DFT results

DFT-r2SCAN run on non-crystalline InGaZnO4, O atom (bonded to 1 In, 1 Ga and 2 Zn; 2.47 Å from the defect) at an O vacancy (charge +2; the missing O was bonded to 3 In and 1 Zn; nearest metals In at 2.1 Å, Zn at 2.2 Å, In at 2.4 Å, In at 2.9 Å and Ga at 3.0 Å) (remark: such values missed their lab check; a learned potential made the glass) finished: nuclear quadrupole coupling constant C_Q of ¹⁷O = 2.17 MHz, EFG tensor asymmetry = 0.77
transition-state theory on optB88-vdW//r2SCAN+rVV10 run on dried amorphous SiO2, with strained, exposed Si and 1.4 free OH per nm², reaction Ge2H6 → GeH3* + GeH3* (opening one of the surface's Si-O bonds), 1.45 nm² cell, gas at 10 Pa (remark: r2SCAN+rVV10 missed its lab check on sticking probabilities; one patch of a glass that a learned potential made; the product can fall back, so it assumes a further step that takes 1 s; the slab has a lower form; with estimated vibrations) finished: common logarithm of the net per-site reaction rate in s⁻¹ at 150 °C, competition from other reactions ignored = -8.6, common logarithm of the net per-site reaction rate in s⁻¹ at 250 °C, competition from other reactions ignored = -7.5, common logarithm of the net per-site reaction rate in s⁻¹ at 350 °C, competition from other reactions ignored = -8.2, common logarithm of the net per-site reaction rate in s⁻¹ at 450 °C, competition from other reactions ignored = -8.8
r2SCAN+rVV10//rev-vdW-DF2 run on H transfer from CH3CH2OH* to hfac* to form Hhfac* and CH3CH2O* on the Ir(111) surface, Hhfac: hexafluoroacetylacetone (enol), hfac: hexafluoroacetylacetonate (remark: not checked against measurements) finished: reaction energy with each species adsorbed separately = 0.05 eV
r2SCAN+rVV10 run on clean W(110), reaction Hf(NMe2)4 → C8H23HfN4* + H* (by C-H scission; Hf(NMe2)4 = tetrakis(dimethylamido)hafnium) at a full inhibitor layer of butanethiol (bound by BuSH → C4H9* + S* + ½ H2; 2.7 per nm²), slab cell with a surface area of 1.48 nm² (remark: not checked against measurements) finished: transition-state energy relative to the separated reactants = -0.08 eV, activation energy from the adsorbed state = 0.81 eV, ΔETS = ETS(with inhibitor) − ETS(without inhibitor), best site on each surface = 3.53 eV, adsorbed-product state energy with respect to the isolated reactants = -0.42 eV
PBE0-D3(BJ)//ωB97X-D3(BJ) run on the gas-phase dissociative ionization e⁻ + CF2Br2 → CFBr2⁺ + F + 2 e⁻ finished: thermochemical threshold at 0 K = 12.72 eV
LAK on r2SCAN geometries run on In-Ga-Zn oxide (amorphous, 1:1:4 metal atomic ratio), O atom (bonded to 1 Ga and 3 Zn; 2.83 Å from the defect) at interstitial H (charge -1; as H on metal; nearest metals Zn at 1.7 Å, Zn at 1.8 Å, Zn at 2.4 Å, Zn at 2.6 Å and Zn at 2.6 Å) (remark: such values missed their lab check; a learned potential made the glass; usually not the lowest form at this charge) finished: nuclear quadrupole coupling constant C_Q of ¹⁷O = 2.74 MHz
PBE0-D3(BJ)//ωB97X-D3(BJ) run on gas-phase dissociative ionization e⁻ + GaMe2(NEt2) → GaMe(NEt2)⁺ + CH3 + 2 e⁻ (remark: not checked against measurements) finished: thermochemical threshold at 0 K = 8.82 eV
r2SCAN-D4//ωB97X-D3(BJ) run on gas-phase dissociative electron attachment e⁻ + GeMe(OH)3 → GeMe(OH)2 + OH⁻ (remark: not checked against measurements) finished: thermochemical threshold at 0 K = 2.74 eV
harmonic transition-state theory on RPBE//rev-vdW-DF2 run on dissociation of adsorbed SiBr3Cl into SiBr2Cl* and Br* on Si-terminated C54 TiSi2(111) finished: lg(k_rev/s⁻¹) at 300 °C, site-normalised, unit coverages = 1.9, log10 of the fraction of gas-phase collisions with the surface that lead to reaction at 300 °C = -12.4
ωB97X-D3(BJ) run on gaseous FeCp(SiH3)(CO), name: carbonyl(cyclopentadienyl)(silyl)iron finished: net spin on the silyl (SiH₃) ligand in the Hirshfeld scheme = -0.04, carbonyl ligand Hirshfeld spin population = -0.06
ωB97M-V//r2SCAN+rVV10 run on hydroxylated hexagonal La2O3(0001) surface with 10.0 OH/nm², reaction O-H* + Ta(NtBu)(NEt2)3 → O-Ta(NtBu)(NEt2)2* + HNEt2 (first ligand exchange), lateral cell area of 1.20 nm² (remark: not checked against measurements; includes a rearrangement after desorption) finished: energy cost of desorbing the gaseous product from the surface = -0.66 eV
HSE06-D3(BJ)//r2SCAN+rVV10 with a ωB97M-V cluster correction run on otherwise H-covered Si(110), reaction Br* + H* → HBr(g) (recombinative desorption) at two bonded surface atoms (Si-Br and Si-H), 1.25 nm² cell (remark: not checked against measurements) finished: net reaction energy to the desorbed, separated products = 3.22 eV, reaction energy ΔE before by-product desorption, products adsorbed = 3.06 eV, energy cost of desorbing the gaseous product from the surface = 0.16 eV
r2SCAN+rVV10 run on wurtzite Al0.75Sc0.25N with substitutional Mg on 12.5% of cations, charge-compensated by N vacancies on 4.17% of the N sublattice, cell and ions relaxed to zero stress, single Al30Sc12Mg6N46 SQS cell (remark: this method missed its lab check) finished: thickness coupling coefficient kt² = 22.7 %
rev-vdW-DF2 run on surface step CHCHC(CHC)CHCH* + O* → CHCHC(CHC)CHC* + OH* on the (111) face of nickel (remark: this method missed its lab check) finished: Ea relative to separately adsorbed reactants = 1.36 eV
harmonic transition-state theory on rev-vdW-DF2 run on the reaction IrF6* + Si* → IrF5* + SiF* on Si-terminated IrSi(011) (axes b < a < c) (remark: this method missed its lab check on barriers; the path may rise further; only an estimate, as no saddle converged; further bonds break past the saddle) finished: log10(kf/s⁻¹) at 200 °C, per site at unit coverages = 9.2, log10(kf/s⁻¹) at 300 °C, per site at unit coverages = 9.8, log10(kf/s⁻¹) at 400 °C, per site at unit coverages = 10.2, lg(k_rev/s⁻¹) at 300 °C, site-normalised, unit coverages = -11.6
r2SCAN+rVV10 run on Hf(OMe)4 adsorbed on bare TiN(100), coverage 0.86 × 10¹⁴ cm⁻², molecular state finished: total Bader charge summed over the adsorbate atoms, net of nuclear charge = -0.45 e, ΔΦ = -0.60 eV
ωB97M-V/SMD//B3LYP-D4 with no outer waters run on [MoOF3(H2O)2] species in an aqueous medium, distorted Oh, 2S+1 = 2 finished: lowest Mo–F Wiberg bond index = 0.58, highest molybdenum–fluorine Wiberg bond order = 0.61, Mo–oxo Wiberg bond index = 1.99, minimum molybdenum–water Wiberg bond index = 0.18, maximum Mo–OH₂ Wiberg bond index = 0.33
ωB97M-V without VV10//ωB97X-D3(BJ) run on gaseous HfCl4(py), name: tetrachloro(pyridine)hafnium (remark: not checked against measurements) finished: mean static electronic polarisability = 23.6 Å^3
ωB97M-V//ωB97X-D3(BJ) run on gas-phase dissociation MoCpF⁻ → MoF + Cp⁻ (remark: not checked against measurements) finished: E_diss at 0 K = 2.77 eV
DD-PBE0 on HSE06 geometries run on 4H-carborundum, complex of substitutional Al on the Si site and O at an interstitial site (Al_Si–O_i), 4H polytype, charge 0, spin 1/2, on the quasi-cubic site of Si, about Cs symmetry, nucleus: O with 1 C at 1.37 Å, 1 Si at 1.67 Å and 1 Al at 1.86 Å, part of the defect, 1.37 Å from the atom with the most spin finished: isotropic ¹⁷O hyperfine constant A_iso = -15.9 MHz, A_dip(¹⁷O) (A∥ = A_iso + 2A_dip) = -14.6 MHz, electric quadrupole interaction constant eQV_zz/h of O-17 = 8.05 MHz, spin density integrated over the atom's Voronoi cell = 0.081 electrons
rev-vdW-DF2 run on an adatom of Bi on free-standing monolayer 2H-WS2 (remark: such values missed their lab check) finished: (+1/0) CTL above the VBM = 0.42 eV, (+1/0) CTL below the CBM = 1.44 eV, Fermi-level position of the +1/0 charge-state transition, with the vacuum level as zero = -5.51 eV
PBEsol (partly with r2SCAN force constants) + T-matrix and Boltzmann transport run on cubic boron nitride in F-43m, Al at an interstitial site (Al_i), charge state +3, free-carrier scattering neglected, defect concentration 1 × 10²⁰ cm⁻³, T = 300 K, RTA (remark: the same calculation in r2SCAN missed its lab check on dopants that give free carriers; the defect's scattering is probably a little low) finished: upper cutoff frequency for 50% of the cumulative phonon thermal conductivity = 4.7 THz, Λph at 50% cumulative κph = 780 nm
RPBE//rev-vdW-DF2 run on CH2CHC(ads) → CHCHC(ads) + H(ads) on the Rh(211) surface finished: activation energy from the adsorbed reactant = 0.38 eV
transition-state theory on rev-vdW-DF2//r2SCAN+rVV10 run on a-Si3N4 with 4.3 NH2/nm² and 4.3 NH/nm², reaction NH2* + triazole → C2H2N3* + NH3 (triazole = 1,2,4-triazole), 1.16 nm² surface unit cell, gas-phase pressure of 10 Pa (remark: this method missed its lab check on sticking probabilities; a lower path may exist; its edge-sharing tetrahedra may be unusually reactive; one patch of a glass that a learned potential made; the slab has a lower form) finished: common logarithm of the net per-site reaction rate in s⁻¹ at 150 °C, competition from other reactions ignored = -5.2, common logarithm of the net per-site reaction rate in s⁻¹ at 250 °C, competition from other reactions ignored = -4.3, common logarithm of the net per-site reaction rate in s⁻¹ at 350 °C, competition from other reactions ignored = -3.7, common logarithm of the net per-site reaction rate in s⁻¹ at 450 °C, competition from other reactions ignored = -3.3
DFT-HSE06 run on t-zirconium oxide, substitutional Cl on the O site (Cl_O) (remark: this method missed its lab check) finished: highest stable defect charge state = 1 e, minimum stable charge state = -1 e
rev-vdW-DF2//r2SCAN+rVV10 run on BH3 adsorbed on a free monolayer of MoS2, coverage 0.72 per nm², intact (remark: not checked against measurements) finished: adsorption energy relative to ½ B2H6 = 0.24 eV
BEEF-vdW on rescaled rev-vdW-DF2 geometries run on O incorporated at one Si lattice site in the surface plane of CoSi2(110) with mixed Co–Si termination, O moves off-site on relaxation (remark: the same calculation in rev-vdW-DF2 missed its lab check on pure metals; metastable, as the impurity lies lower away from the site) finished: substitution energy of O for Si (O referenced to gas-phase H2O minus H2, Si to solid Si) = 1.11 eV, ΔE_seg (this site minus the equivalent site at 3.8 Å depth) = -1.72 eV
DFT-HSE06 run on monoclinic HfO2 in P21/c, C on O's site next to F on O's site, charge +2, spin 1/2, on the O site with 3 Hf at a mean 2.08 Å and the O site with 3 Hf at a mean 2.08 Å, about C1 symmetry, nucleus: Hf with 7 O at 2.03 to 2.23 Å, 3.14 Å from the atom with the most spin (remark: the isotropic part lacks core polarization) finished: principal component of A(¹⁷⁷Hf) with the smallest absolute value = 25.8 MHz, ¹⁷⁷Hf A-tensor eigenvalue of intermediate magnitude = 26.4 MHz, ¹⁷⁷Hf HFC principal value Aii (greatest in magnitude) = 32.0 MHz
r2SCAN with spin–orbit coupling + Boltzmann transport with a constant mean free path run on CaAu4Cd2 in I4/mmm, r2SCAN structure (remark: not checked against measurements) finished: transverse orbital magnetoresistance ratio averaged over three axes for field times mean free path of 100 T nm = 3.2 %, transverse orbital magnetoresistance ratio averaged over three axes for field times mean free path of 1000 T nm = 66 %, three-axis-averaged longitudinal orbital magnetoresistance at Bλ = 100 T·nm = 1.8 %, three-axis-averaged longitudinal orbital magnetoresistance at Bλ = 1000 T·nm = 24 %
RPBE//rev-vdW-DF2 run on the reaction Al(EtCp)I2* → AlI2* + (EtCp)* on Al/Ir-terminated IrAl(110) (remark: this method puts whole depositions too far uphill) finished: reaction energy with each species adsorbed separately = -0.06 eV
r2SCAN-D4//rev-vdW-DF2 run on solid Hf(C11H19O4)2(NEt2)2 (C11H19O4 has SMILES CC(C)(C)OC(=O)C=C([O-])OC(C)(C)C), ordered representation of a disordered molecular crystal, in space group P-1, primitive cell containing 4 formula units (remark: the same calculation in rev-vdW-DF2 missed its lab check on differences between like compounds) finished: E_sub (no ZPE or thermal corrections) = 148.8 kJ/mol, Δ_subH at 298 K (approximated by static Δ_subE − 2RT) = 143.8 kJ/mol, D4 dispersion correction to the static sublimation energy = 103.4 kJ/mol
DFT-r2SCAN run on ML SnSe (structure type: SnS), at -2% strain along the armchair axis with the other axis held, in a form with the cell's two metals shifted opposite ways, on the polar form's lattice (remark: not checked against measurements) finished: energy referenced to the polar state = 70.63 meV per 4-atom cell